Computed values

With vdW-DF2, we obtain for a S-for-Cl substitution in tetragonal Br2 Cl4 Ge1 Rb2 (space group I4/mmm, tetragonal) (sublattice concentration 1/16) (remark: doubtful: it includes the strain energy of another functional's geometry) a ΔE_sub of 2.00 eV.

Calculations on a Se-for-N substitution in antiperovskite Co4N (sublattice concentration 1/8) with MACE-MPA-0 (machine-learned potential) (remark: doubtful: a label or description may not fit the structure that was computed) yield a ΔE_sub of 2.76 eV.

Calculations on a Cu-for-Sc substitution (site 2 of 2) in orthorhombic S3 Sc2 (space group Fddd, orthorhombic) (sublattice concentration 1/16) with r2SCAN yield a ΔE_sub of 6.76 eV.

Calculations on a Mn-for-Sc substitution in tetragonal Bi1 Ru1 Sc2 (space group P4/mmm, tetragonal) (sublattice concentration 1/16) with r2SCAN+rVV10 (remark: doubtful: it includes the strain energy of another functional's geometry) yield a ΔE_sub of 1.21 eV.

With PET-MAD-S 1.6 (machine-learned potential), we obtain for Zn substituting for Na in NaBGeO4 (space group I-4) (1 in 8) a ΔE_sub of 2.17 eV.

Calculations on a Nb-for-Ti substitution in monoclinic Mg1 O8 Ta2 Ti1 (space group C2, monoclinic) (sublattice concentration 1/4) with r2SCAN+D3(BJ) (remark: doubtful: it includes the strain energy of another functional's geometry) yield a ΔE_sub of 2.23 eV.

With PBEsol, we obtain for Al substituting for B in V5BGe3 (space group P63/mcm) (1 in 4) a ΔE_sub of 2.27 eV.

With r2SCAN, we obtain for a Pb-for-Mg substitution in hexagonal C2 In1 Mg1 Ti4 (space group P-6m2, hexagonal) (sublattice concentration 1/4) a ΔE_sub of -1.42 eV.

With MACE-MPA-0 (machine-learned potential), we obtain for a Cr-for-Ga substitution in chalcopyrite CuGaTe2 (sublattice concentration 1/10) a ΔE_sub of 1.23 eV.

Calculations on a Cd-for-Ga substitution (next to 1 Au and 4 Te) in triclinic Au1 Ga1 Te2 (space group P1, triclinic) (sublattice concentration 1/8) with rVV10 yield a ΔE_sub of 0.12 eV.

Calculations on a Cd-for-Al substitution in cubic Al1 W3 (space group Pm-3n, cubic) (sublattice concentration 1/8) with r2SCAN yield a ΔE_sub of 2.60 eV.

Calculations on Sb substituting for Sc (15-fold site) in Sc5Si3 (space group P63/mcm) (1 in 20) with r2SCAN yield a ΔE_sub of 1.70 eV.

With PBEsol, we obtain for Cl substituting for Se (next to 3 Cu and 1 Ge) in orthorhombic Cu2GeSe3 (space group Imm2) (1 in 15) (remark: doubtful: it relaxed to a cell whose proportions differ from the given one's by over 8%) a ΔE_sub of 0.08 eV.

With PBEsol, we obtain for an Ag-for-Pd substitution in orthorhombic Pd2 Ta1 (space group Immm, orthorhombic) (sublattice concentration 1/18) a ΔE_sub of 1.06 eV.

With SevenNet-0 (machine-learned potential), we obtain for a S-for-O substitution (4-fold site) in monoclinic La2 O6 Pd1 Sc1 (space group C2/m, monoclinic) (sublattice concentration 1/18) a ΔE_sub of 2.24 eV.

With r2SCAN+SOC, we obtain for a Sc-for-Al substitution (3-fold site) in rhombohedral Al2 Ga2 N3 P1 (space group R3m, rhombohedral) (sublattice concentration 1/8) (remark: doubtful: it includes the strain energy of another functional's geometry) a ΔE_sub of -0.85 eV.

Calculations on a Zr-for-Ti substitution in cubic Nb3 Ti1 (space group Fm-3m, cubic) (sublattice concentration 1/8) with r2SCAN yield a ΔE_sub of 0.20 eV.

With PET-OMat-S (machine-learned potential), we obtain for a Ni-for-Ir substitution (next to 10 Ir and 2 Ti) in cubic Ir7 Ti1 (space group Fm-3m, cubic) (sublattice concentration 1/28) a ΔE_sub of 0.30 eV.

With SevenNet-l3i5 (machine-learned potential), we obtain for a Co-for-Ni substitution in L10 NiCu (space group P4/mmm, tetragonal) (sublattice concentration 1/16) a ΔE_sub of 0.13 eV.

With HSE06, we obtain for an In-for-Hg substitution (site 1 of 2) in trigonal Hg2 Te3 Zn1 (space group P3m1, trigonal) (sublattice concentration 1/8) (remark: doubtful: it includes the strain energy of another functional's geometry) a ΔE_sub of 0.36 eV.

With PBEsol, we obtain for a Sb-for-S substitution in cubic Be1 Cd3 S4 (space group P-43m, cubic) (sublattice concentration 1/16) a ΔE_sub of 2.97 eV.

With r2SCAN, we obtain for Na substituting for Ba (5-fold site) in Ba2OFAt (space group C2/m) (1 in 12) a ΔE_sub of 4.28 eV.

Calculations on a Se-for-Br substitution in tetragonal Br1 Cs2 I5 Ta1 (space group I4mm, tetragonal) (sublattice concentration 1/4) with PET-MAD-S 1.6 (machine-learned potential) yield a ΔE_sub of 0.11 eV.

Calculations on a Nb-for-Sc substitution in trigonal Ca1 Ga2 Pt2 Sc1 (space group P-3m1, trigonal) (sublattice concentration 1/6) with r2SCAN yield a ΔE_sub of 1.66 eV.